Calculated properties

## Ca4ScGa5O13 [I-4]
HSE06 hybrid DFT results
remark: doubtful: it includes the strain energy of another functional's geometry
formation energy referenced to the I-43m phases of Ca4Sc6O13 and Ca4Ga6O13: 0.505 meV per atom